Computed values

At the DFT-PBEsol level, Ti2CN4 [P-3m1, #164] shows an electron effective mass of 1.17 electron masses.